First-principles data

AlIr in Pm-3m, cubic, Sc diffusion by exchange with a vacancy, Ir-site substitutional–vacancy pair, vacancy also on the Ir site / r2SCAN (remark: not checked against measurements; the ideal crystal is unstable in this method; an upper bound; activation energies built on it missed their lab check) / 3D migration barrier 5.10 eV / highest saddle-point energy for solute jumps, relative to the most stable solute–vacancy pair 1.82 eV
NbB₂ in P6/mmm, hexagonal, Os diffusion by exchange with a vacancy, Nb-site substitutional–vacancy pair, vacancy also on the Nb site / PBEsol on r2SCAN geometries (remark: not checked against measurements; activation energies built on it missed their lab check) / in-plane migration barrier, (001) plane 4.93 eV / Em (3D), upper bound 7.84 eV / highest saddle-point energy for solute jumps, relative to the most stable solute–vacancy pair 3.02 eV
Ni2Si in Pnma, V migration by the interstitial mechanism, axes b < a < c / PBEsol on r2SCAN geometries (remark: not checked against measurements) / diffusion barrier along [010] 1.16 eV / 3D migration barrier 1.49 eV / solution energy at the highest saddle point, relative to bulk V 4.73 eV
cubic Sc₂O₃, Kᵢ diffusion, path: the lowest for long-range travel, charge +1 / HSE06 (remark: not checked against measurements) / activation energy for migration 1.89 eV
TiTaN2 in I41/amd, Au migration by the vacancy mechanism, an ordered alloy, on N's site, paired with a vacancy of N / optB86b-vdW on r2SCAN geometries (remark: not checked against measurements; activation energies built on it missed their lab check) / diffusion barrier along [010] 2.91 eV / Em (3D), upper bound 2.97 eV / highest saddle-point energy for solute jumps, relative to the most stable solute–vacancy pair 2.34 eV
diffusion of the pair of substitutional Sb and a vacancy on Si sites along the coincidence interface of tetragonal MoSi2(110) with N-terminated TiN(111), lattices matched 4:9 by surface cells, in-plane rotation 0.1°, TiN lattice strained to fit by 0.9% and 0.6% / RPBE (remark: the same calculation in r2SCAN missed its lab check; an idealized interface) / diffusion barrier along [-111] 2.28 eV / in-plane diffusion barrier normal to [-111] 2.28 eV / lowest-direction migration energy relative to bulk 1.39 eV / migration barrier in the easiest direction minus the bulk's, plus the segregation energy -0.43 eV
diffusion of the pair of substitutional S and a vacancy on Ni sites along the coincidence interface of NiAl(110) with Si-terminated 3C-SiC(111), lattices matched 10:14 by surface cells, in-plane rotation 10.9°, SiC lattice strained to fit by 1.4% and -0.6% / PBEsol (remark: the same calculation in r2SCAN missed its lab check; an idealized interface) / diffusion barrier along [001] 3.42 eV / diffusion barrier along [1-10] 3.42 eV / lowest-direction migration energy relative to bulk 0.72 eV / migration barrier in the easiest direction minus the bulk's, plus the segregation energy -1.52 eV